the reaction Mo(CH2CHCH2)Cp(CO)2(g) + 1/8 (CH3)3CNH2(g) → Mo(s) + 11/4 CH3CCH(g) + 1/8 CH3CN(g) + 2 CO(g)
functional: ωB97M(2) with measured sublimation enthalpies
remark: the same calculation in ωB97M-V missed its lab check
reaction enthalpy at 298 K: 5.11 eV